DFT results

With HISS, we obtain for interstitial O in amorphous InGaZnO4 of low density (5.24 g/cm³) (at a site where it rests at charge 0 as a peroxide ion, with O bonded to In at 2.15 Å, In at 2.43 Å, and O bonded to In at 2.15 Å, In at 2.23 Å) (remark: a learned potential made the glass; not checked against measurements, and a related check on crystals missed; a single hole may be bound too weakly; one site in one model; includes a lasting rearrangement of the glass) an acceptor level (0/−) below E_c of 0.80 eV, a double acceptor level (−/2−) below E_c of 1.97 eV, an acceptor level (0/−) above E_v of 2.68 eV and a double acceptor level (−/2−) above E_v of 1.50 eV.